First-principles data

Calculations on rhombohedral GeSiO3 in No. 148 with r2SCAN (remark: without LO-TO splitting) yield an ω_max(Γ) of 802 cm-1. Calculations on TiCuZnSn in Pmmm with PET-OMAD-S (machine-learned potential) (remark: without LO-TO splitting) yield an ω_max(Γ) of 278 cm-1.